Computed values

layered LiCoO2 (R-3m) | GW (G0W0 from PBEsol) | computed smallest direct gap: 1.721 eV
MoWS₂Se₂, freestanding sheet | PBE | computed smallest direct gap: 1.610 eV
ReWNbS₆, freestanding sheet, +1% in-plane uniaxial strain perpendicular to the shortest lattice vector | HSE06@PBE (remark: doubtful: the step to a band edge, which was taken from another method's bands, may not hold here) | electron affinity: 4.13 eV
AlBNSb (Pmm2) | PET-OMat-S (machine-learned potential) | lowest optical phonon at the zone centre (negative if imaginary): 51.07 cm⁻¹
ordered Sn₀.₅Ge₀.₅ (Pmma), [100] axis strained uniaxially by +0.8% | PBEsol (remark: doubtful) | density of states within about 0.2 eV of the Fermi level: 0.102 states/eV per atom
WNbS₂Se₂ (P3m1) | GFN1-xTB (tight binding) (remark: doubtful: it relaxed to a cell whose proportions differ from the given one's by over 8%) | volume: 17.3 Å³ per atom
Al₂YScO₆ (I-42m) | PBEsol | energy of formation: -3.32 eV per atom
Bi₂Rb (Fd-3m), (001)-plane biaxial strain: +2% | revPBE (remark: doubtful: the k-mesh, or the interpolation on it, may be too coarse) | density of states within about 0.2 eV of the Fermi level: 0.664 states/eV per atom
B2 RuSi, (001)-plane biaxial strain: +2% | PBE | density: 8.234 g/cm³ | mean distance to the nearest neighbour: 2.568 Å | shortest distance from Si to its first shell of neighbours: 2.568 Å | longest distance from Si to its first shell of neighbours: 2.568 Å | strain normal to the (001) plane: -1.021 % [observed: unstrained RuSi (β, B2, Pm-3m): density = 8.5 g/cm³]
In5GaSb6 (Pm) | PBE | density: 5.387 g/cm³ | mean distance to the nearest neighbour: 2.809 Å | lattice constant a: 8.036 Å | lattice constant b: 4.639 Å | lattice constant c: 11.36 Å | β of the conventional cell: 90.00 °
Al₂RhRu (Fm-3m) | MACE-MPA-0 (machine-learned potential) | shear modulus (Hill average): 138.7 GPa | Young's modulus (Hill average): 341.7 GPa | elastic constant C11: 412.8 GPa | elastic constant C12: 112.1 GPa | elastic constant C44: 131.4 GPa | Poisson's ratio (Hill average): 0.232
TaCrN₂ (P4/mmm), AFM stacking of FM (001) layers | PBE | net moment: 0.00 μB per atom